Simulation summary

Pb3Te2Se (Imm2)
functional: DFT (r2SCAN)
magnetic moment: 0.00 μB per atom